Calculated properties

alpha-cristobalite SiO2 (101) surface carrying 4.9 × 10¹⁴ single silanols/cm², band of the Si-O stretch of OH bonded to Si (mixed with the bend of OH bonded to Si; motion of the slab's own bonds; 5 modes per cell) at the reacting site before the step O-SiMe3* + AlMe3 → O-AlMe2* + SiMe4 (earlier: SiMe3(NMe2) binds at O-H and loses NMe2 as HNMe2), slab model with a cell area of 1.6 nm² / DFT-PBEsol (remark: not checked against measurements) / infrared intensity (per cell, field normal to the surface): 340 km/mol